LC-ωPBE-D3(BJ)/SMD//B3LYP-D4 gives water-induced Si–O bond scission in aqueous Si(OH)3-OSi(OH)3 (a molecular model of SiO2) (neat H₂O, associative path, 6 added explicit H₂O) (remark: this method missed its lab check; the change with temperature is unreliable) a log₁₀(k_TST/s⁻¹) per bond (pure H₂O, 80 °C) of 1.4 and a log₁₀(k_TST/s⁻¹) per bond (pure H₂O, 160 °C) of 1.2.
DLPNO-CCSD(T)/CBS//B3LYP-D4 plus ωB97M-V/SMD solvation predicts that Si(OH)3–CH3 + H3O⁺(aq) (Si–C acid hydrolysis, low-k OSG cluster model) (with 4 extra water molecules treated explicitly, 1 mol L⁻¹ etchant, via a dissociative pathway) (remark: this method missed its lab check; the change with temperature is unreliable; a structure keeps a stray imaginary mode; probably too high, as the hydronium must stay beside the bond) has a common logarithm of the transition-state theory (TST) rate per bond per second in 1 molar etchant at 80 °C of -14.5 and a common logarithm of the transition-state theory (TST) rate per bond per second in 1 molar etchant at 160 °C of -11.1.
PBE0-D3(BJ)/SMD//B3LYP-D4 gives the aqueous cleavage of the Si-O bond of SiF3-OSi(OH)3 (a cluster model of SiO2) by water (helped by acetic acid) (with 3 extra explicit water molecules and 1 M etchant, via an associative route) (remark: this method missed its lab check; the change with temperature is unreliable; a lower path may exist) a common logarithm of the transition-state theory (TST) rate per bond per second in 1 molar etchant at 80 °C of 5.5.
r2SCAN-D4/SMD//B3LYP-D4 gives the breaking of the Si-O bond in a cluster model of SiO2, Si(OSiH3)F2-OSiH3, on reaction with F⁻ in the aqueous phase (with 2 extra explicit water molecules and 1 M etchant, via an associative route) (remark: this method missed its lab check; the change with temperature is unreliable) a common logarithm of the transition-state theory (TST) rate per bond per second in 1 molar etchant at 80 °C of 4.7.
r2SCAN-D4/SMD//B3LYP-D4 predicts that Si-Si scission by OH⁻(aq) (Si model cluster: SiF3-Si(OH)3) (with 3 extra explicit water molecules and 1 M etchant, via an associative route) (remark: this method missed its lab check; the change with temperature is unreliable) has a common logarithm of the transition-state theory (TST) rate per bond per second in 1 molar etchant at 80 °C of -1.2.
LC-ωPBE-D3(BJ)/SMD//B3LYP-D4 gives the aqueous cleavage of the Si-H bond of SiH(SiH3)(OH)-H (a cluster model of silicon) by HF (3 further explicit waters, etchant at 1 mol/L, associative path) (remark: this method missed its lab check; the change with temperature is unreliable) a common logarithm of the transition-state theory (TST) rate per bond per second in 1 molar etchant at 80 °C of 1.7.
ωB97M-V/C-PCM//B3LYP-D4 gives the cleavage of the B–O bond in the borosilicate glass model cluster BF2–OSi(OH)3 by aqueous HF in the presence of H3O⁺ (3 extra explicit H2O, [preassociated etchant] = 1 M, associative mechanism) (remark: this method missed its lab check; the change with temperature is unreliable; rough, as its top isn't a saddle) a log₁₀(k_TST/s⁻¹) per bond (80 °C, [preassociated etchant] = 1 M) of 4.6.
PBE0-D3(BJ)/SMD//B3LYP-D4 gives the breaking of the Si-O bond in a cluster model of SiO2, Si(OH)2F-OSiH3, on reaction with F⁻ in the aqueous phase (1 extra explicit H2O, 1 M etchant, associative mechanism) (remark: this method missed its lab check; the change with temperature is unreliable; with so few waters the barrier may be far off) a common logarithm of the transition-state theory (TST) rate per bond per second in 1 molar etchant at 80 °C of 4.4.
DLPNO-CCSD(T)/CBS//B3LYP-D4 plus ωB97M-V/SMD solvation predicts that the aqueous cleavage of the Ge-O bond of GeH3-OH by OH⁻ (3 further explicit waters, etchant at 1 mol/L, associative path) (remark: this method missed its lab check; the change with temperature is unreliable) has a common logarithm of the transition-state theory (TST) rate per bond per second in 1 molar etchant at 80 °C of 4.5.
r2SCAN-D4/SMD//B3LYP-D4 gives Ti-N bond breaking at the oxidized surface of titanium nitride (modeled by the cluster Ti(OH)3-NHTi(OH)3) by an aqueous F⁻ etchant (pathway with the entering group first bound to the metal, at 1 M etchant with 3 more explicit waters) (remark: this method missed its lab check; the change with temperature is unreliable; the metal has fewer neighbors than in many solids, so may react far more easily than its film; the metal may hold too few waters; ωB97M-V's barriers on metals are below measured ones; forms with a further bridge, which can be much lower, were left out) a common logarithm of the transition-state theory (TST) rate per bond per second in 1 molar etchant at 80 °C of 9.8.
r2SCAN-D4/SMD//B3LYP-D4 gives the breaking of the Ti-O bond in a cluster model of TiO2, Ti(OH)3-OTi(OH)3, on reaction with F⁻ in the aqueous phase (pathway with the entering group first bound to the metal, at 1 M etchant with 4 more explicit waters) (remark: this method missed its lab check; the change with temperature is unreliable; the metal has fewer neighbors than in many solids, so may react far more easily than its film; the metal may hold too few waters; ωB97M-V's barriers on metals are below measured ones; forms with a further bridge, which can be much lower, were left out) a common logarithm of the transition-state theory (TST) rate per bond per second in 1 molar etchant at 80 °C of 7.0.
LC-ωPBE-D3(BJ)/SMD//B3LYP-D4 gives Mo–O bond cleavage in MoO2(OH)-OMoO2OH (a cluster model of MoO3) by NH3 in aqueous solution (pathway with the entering group first bound to the metal, at 1 M etchant with 3 more explicit waters) (remark: this method missed its lab check; B3LYP-D4 and ωB97M-V disagree, so the saddle may be misplaced; the metal has fewer neighbors than in many solids, so may react far more easily than its film; the metal may hold too few waters; ωB97M-V's barriers on metals are below measured ones; forms with a further bridge, which can be much lower, were left out) a common logarithm of the transition-state theory (TST) rate per bond per second in 1 molar etchant at 25 °C of 1.0.
DLPNO-CCSD(T)/CBS//B3LYP-D4 plus ωB97M-V/SMD solvation gives the aqueous cleavage of the Si-N bond of Si(OH)3-NH2 (a cluster model of silicon nitride) by HF (2 further explicit waters, etchant at 1 mol/L, associative path) (remark: this method missed its lab check; the change with temperature is unreliable; ωB97M-V's Si-N barriers are far below those from measured etch rates) a common logarithm of the transition-state theory (TST) rate per bond per second in 1 molar etchant at 80 °C of 7.3.
r2SCAN-D4/SMD//B3LYP-D4 gives the aqueous cleavage of the Sn-O bond of Sn(CH3)(OH)2-OSn(OH)2CH3 (a cluster model of a tin-oxo resist) by HBr (3 further explicit waters, etchant at 1 mol/L, its parts already together, a path on which the metal first binds the new group) (remark: this method missed its lab check; the change with temperature is unreliable; the metal has fewer neighbors than in many solids, so may react far more easily than its film; the metal may hold too few waters; ωB97M-V's barriers on metals are below measured ones; forms with a further bridge, which can be much lower, were left out) a log₁₀(k_TST/s⁻¹) per bond (80 °C, [preassociated etchant] = 1 M) of 9.6.
PBE0-D3(BJ)/SMD//B3LYP-D4 predicts that water-induced Si–N bond scission in aqueous SiF3-NHSi(CH3)3 (a molecular model of SiCN) (neat H₂O, associative path, 3 added explicit H₂O) (remark: this method missed its lab check; the change with temperature is unreliable; rough, as its top isn't a saddle; ωB97M-V's Si-N barriers are far below those from measured etch rates) has a log₁₀(k_TST/s⁻¹) per bond (pure H₂O, 80 °C) of 7.0 and a log₁₀(k_TST/s⁻¹) per bond (pure H₂O, 160 °C) of 6.6.
ωB97M-V/C-PCM//B3LYP-D4 gives the Ge-H bond cleavage of cluster Ge(SiH3)3-H (SiGe model) by H2O(aq) helped by NH3 (with 3 extra water molecules treated explicitly, 1 mol L⁻¹ etchant, direct pathway involving no adduct) (remark: this method missed its lab check; the change with temperature is unreliable; ωB97M-V's barriers for Ge and SiGe are far above those from measured etch rates) a common logarithm of the transition-state theory (TST) rate per bond per second in 1 molar etchant at 80 °C of -11.6.